We ran r2SCAN+D3(BJ)-ATM on the point defect Ir(Si) in chalcopyrite zinc silicon arsenide (1 out of 8) (remark: doubtful: it includes the strain energy of another functional's geometry) and found that its ΔE_sub is 1.59 eV.

We ran PBEsol on the point defect Ta(Mo) in Mo1 W3 [C2/m] (1 out of 8) and found that its ΔE_sub is -0.48 eV.